r²SCAN predicts that a neutral Se vacancy (next to 2 Bi and 1 In) in Bi2InSe4I (C2/m) (24-atom cell, from the pure elements) has a formation energy of 1.98 eV. MACE-MPA-0 (machine-learned potential) gives a neutral native cadmium interstitial in BaCaCdSb2 (Cmc21) (vs. pure elements, 30 atoms/cell) a formation energy of 0.71 eV.